Computed values

GGA-PBEsol predicts that the (001) surface of epsilon-FeSi (space group P213) (11.1 Å film) (remark: doubtful) has a surface energy of 2.7 J m⁻².
SevenNet-0 (machine-learned potential) gives hexagonal NbTa2N3(10-10) surface (space group P-62m) (4.5 Å film) a surface energy of 1.9 J m⁻².
SevenNet-0 (machine-learned potential) gives trigonal PdNi(10-10) surface (space group P-3m1) (4.7 Å film) a surface energy of 1.2 J m⁻².
Measurements on Nb (Im-3m) find a mean surface energy of 2.21 J/m² (at melting point, in vacuum, zero creep). optB86b-vdW gives bcc niobium(001) surface (6.6 Å film) (remark: doubtful: it includes the strain energy of another functional's geometry) a surface energy of 2.9 J m⁻².
PBE+D3 predicts that tetragonal AlGa2P3(100) surface (space group I-4m2) (7.7 Å film) (remark: doubtful: it includes the strain energy of another functional's geometry) has a surface energy of 1.0 J m⁻².
PW91 predicts that the (10-11) surface of GeSb2Te4 (space group R-3m) (3.7 Å film) (remark: doubtful: it includes the strain energy of another functional's geometry) has a surface energy of 0.3 J m⁻².
DFT-LDA gives rhombohedral SnCdTe2(11-20) surface (space group R-3m) (6.7 Å film) (remark: doubtful: it includes the strain energy of another functional's geometry) a surface energy of 0.5 J m⁻².
GGA-PBE predicts that tetragonal barium tritelluride(100) surface (space group P-42_1m) (4.0 Å film) (remark: doubtful: it includes the strain energy of another functional's geometry) has a surface energy of 0.3 J m⁻².
GGA-PBE gives trigonal AlInSbAs(11-20) surface (space group P3m1) (6.6 Å film) a surface energy of 0.5 J m⁻².
PET-MAD-S 1.6 (machine-learned potential) predicts that cubic tin disulfide(001) surface (space group Fd-3m) (13.2 Å film) has a surface energy of 0.4 J m⁻².
rigid-ion Morse (force field) gives HT-clinoenstatite magnesium metasilicate(001) surface (7.4 Å film) a surface energy of 1.6 J m⁻².
r²SCAN predicts that orthorhombic SnSSe(110) surface (space group Imma) (5.3 Å film) has a surface energy of 0.3 J m⁻².